[HSE06] near-interface C dangling bond backed by three Si, SiO2 on the polar faces of 4H-SiC, model 2, distance from interface 2 1.0 Å, within 4H-SiC, (000-1) C-face in contact with SiO2 (remark: one site in one model; shallow levels aren't counted): stable charge with the Fermi level at the VBM of 4H-SiC = 0.00 e, stable charge with the Fermi level at the CBM of 4H-SiC = -1 e